compound & symmetry & case & theory & E$_{vac}$ − E$_{CBM}$ [eV] \\
\hline
rhombohedral PdNiF$_6$ & R-3 & (10-10)-oriented surface, 7.1-Å-thick slab & HSE06 hybrid DFT & 7.86 \\